According to MVS, Hf2Nb3C2N3 in C2/m has a calculated band gap Eg of 0.0 eV.
At the MS0 level, La7YHf6 in Amm2 shows an electronic DOS in a window of about ±0.4 eV centered on the Fermi energy of 1.266 states/eV per atom and a formation energy referenced to the I4/mmm phases of Y4Hf3 and La4Hf3 of -0.813 meV/atom.